Computed values

formula  space group  case  theory  result
rhombohedral Mg2CoCd3  R-3m  -  optPBE-vdW  density of electronic states g(E) within roughly 0.4 eV on either side of the Fermi level 0.646 states/eV per atom; electron spin polarization in an energy window around E_F -31.32 %; highest spin moment of any atom 0.807 μB
NbIn  R-3m  -  HSE06 hybrid DFT  density of electronic states g(E) within roughly 0.4 eV on either side of the Fermi level 0.548 states/eV per atom
YScAu2Cd2  P4/mmm  1 + 1 superlattice  OFR2  density of electronic states g(E) within roughly 0.4 eV on either side of the Fermi level 0.432 states/eV per atom
monoclinic Ag2ZnCdInGa  Pm  superlattice period 1 + 1  SCAN+rVV10  density of electronic states g(E) within roughly 0.4 eV on either side of the Fermi level 0.291 states/eV per atom
monoclinic Cu3Ag3Sn2  P21/m  superlattice period 2 + 2  HSE06 hybrid DFT  density of electronic states g(E) within roughly 0.4 eV on either side of the Fermi level 0.231 states/eV per atom
cubic Ni3Bi  Pm-3m  -  DFT-LDA  density of electronic states g(E) within roughly 0.4 eV on either side of the Fermi level 0.784 states/eV per atom
WB4  Immm  -  HSE06 hybrid DFT  density of electronic states g(E) within roughly 0.4 eV on either side of the Fermi level 0.069 states/eV per atom
monoclinic Zr8TeSe2S  P2/m  superlattice period 2 + 2  DFT (PBEsol)  density of electronic states g(E) within roughly 0.4 eV on either side of the Fermi level 0.575 states/eV per atom